compound & space group & method & remark & energy of mixing from Ba4ZrRu3O12 and Ba4ZrTa3O12 in the R-3m structure [meV/atom] \\
\hline
Ba$_{4}$ZrTaRu$_{2}$O$_{12}$ & R$\bar{3}$m, rhombohedral & BEEF-vdW & doubtful: it includes the strain energy of another functional's geometry & -40.37 \\